Simulation summary

Task: estimate the hybrid DFT (HSE06) result for a substitutional W impurity at the In site in InAl₇N₈ in Cm (ordered alloy, chemical potentials referenced to the elemental phases) (remark: a hybrid suits this metal reservoir poorly; not checked against measurements).
Answer: defect formation energy at mid-gap 1.09 eV, favoured charge state with the Fermi energy at the middle of the band gap 2 e, formation energy in the +3 charge state with the Fermi level at the valence band maximum -5.12 eV, formation energy in the +2 charge state with the Fermi level at the valence band maximum -3.46 eV, formation energy in the +1 charge state with the Fermi level at the valence band maximum -1.15 eV and formation energy in the 0 charge state with the Fermi level at the valence band maximum 2.64 eV

Q: What does hybrid DFT (HSE06) give for a substitutional Ni impurity at the Si site in GeSi₃ in P-4m2 (at the 1c position of the ordered alloy, a site surrounded by 4 Si at 2.36 Å on average, with chemical potentials set to their elemental values) (remark: a hybrid suits this metal reservoir poorly; not checked against measurements)?
A: The defect formation energy at mid-gap is 1.91 eV, the favoured charge state with the Fermi energy at the middle of the band gap is -1 e, the formation energy in the 0 charge state with the Fermi level at the valence band maximum is 1.94 eV and the formation energy in the -1 charge state with the Fermi level at the valence band maximum is 2.37 eV.

Q: What does r2SCAN with HSE06 band edges give for a substitutional Na impurity at the Mg site in magnesium aluminium oxide spinel (Δμ_i = 0 for all elements, relative to the elemental phases) (remark: not checked against measurements)?
A: The defect formation energy at mid-gap is 3.31 eV and the favoured charge state with the Fermi energy at the middle of the band gap is -1 e.

Task: estimate the r2SCAN+rVV10 with HSE06 band edges result for a substitutional Sn impurity at the Al site in aluminium antimonide in F-43m (Δμ_i = 0 for all elements, relative to the elemental phases) (remark: not checked against measurements).
Answer: defect formation energy at mid-gap 0.86 eV and favoured charge state with the Fermi energy at the middle of the band gap 1 e

Task: estimate the rev-vdW-DF2 with HSE06 band edges result for Fe in an interstitial position in alpha-tin(II) oxide (Δμ_i = 0 for all elements, relative to the elemental phases) (remark: an unsure finite-size correction; a lower state may be missing; not checked against measurements).
Answer: defect formation energy at mid-gap 3.18 eV and favoured charge state with the Fermi energy at the middle of the band gap 1 e

Q: What does hybrid DFT (HSE06) give for Ti on Ga's site in zinc-blende GaSb in F-43m (with the pure elements as reservoirs) (remark: an unsure finite-size correction; a hybrid suits this metal reservoir poorly; not checked against measurements)?
A: The defect formation energy at mid-gap is 0.85 eV, the favoured charge state with the Fermi energy at the middle of the band gap is 0.00 e, the formation energy in the 0 charge state with the Fermi level at the valence band maximum is 0.85 eV and the formation energy in the -1 charge state with the Fermi level at the valence band maximum is 1.38 eV.

Q: What does hybrid DFT (HSE06) give for a substitutional Ni impurity at the W site in 2H-tungsten(IV) selenide (Δμ_i = 0 for all elements, relative to the elemental phases) (remark: a hybrid suits this metal reservoir poorly; not checked against measurements)?
A: The defect formation energy at mid-gap is 3.54 eV, the favoured charge state with the Fermi energy at the middle of the band gap is -1 e, the formation energy in the +1 charge state with the Fermi level at the valence band maximum is 3.56 eV, the formation energy in the 0 charge state with the Fermi level at the valence band maximum is 3.62 eV, the formation energy in the -1 charge state with the Fermi level at the valence band maximum is 4.30 eV and the formation energy in the -2 charge state with the Fermi level at the valence band maximum is 5.59 eV.

Q: What does hybrid DFT (HSE06) give for Cl on S's site in 2H-WS2 in P63/mmc (with the pure elements as reservoirs) (remark: not checked against measurements)?
A: The defect formation energy at mid-gap is 1.55 eV, the favoured charge state with the Fermi energy at the middle of the band gap is 1 e, the formation energy in the +1 charge state with the Fermi level at the valence band maximum is 0.76 eV, the formation energy in the 0 charge state with the Fermi level at the valence band maximum is 1.81 eV and the formation energy in the -1 charge state with the Fermi level at the valence band maximum is 3.38 eV.

Task: estimate the rev-vdW-DF2 with HSE06 band edges result for a substitutional Ta impurity at the Zr site in hafnium zirconate in P2₁ (ordered alloy, chemical potentials referenced to the elemental phases) (remark: not checked against measurements).
Answer: defect formation energy at mid-gap 1.54 eV and favoured charge state with the Fermi energy at the middle of the band gap 1 e

Task: estimate the rev-vdW-DF2 with HSE06 band edges result for N on S's site in wurtzite CdS in P63mc (with the pure elements as reservoirs) (remark: not checked against measurements).
Answer: defect formation energy at mid-gap 3.31 eV and favoured charge state with the Fermi energy at the middle of the band gap -1 e

Q: What does r2SCAN with HSE06 band edges give for interstitial Cr in monoclinic ZrO2 in P21/c (with the pure elements as reservoirs) (remark: a lower state may be missing; not checked against measurements)?
A: The defect formation energy at mid-gap is 0.63 eV and the favoured charge state with the Fermi energy at the middle of the band gap is 2 e.

Task: estimate the rev-vdW-DF2 with HSE06 band edges result for a substitutional Ga impurity at the In site in zinc-blende indium monoantimonide (Δμ_i = 0 for all elements, relative to the elemental phases) (remark: an unsure finite-size correction; not checked against measurements).
Answer: defect formation energy at mid-gap -0.14 eV and favoured charge state with the Fermi energy at the middle of the band gap 0.00 e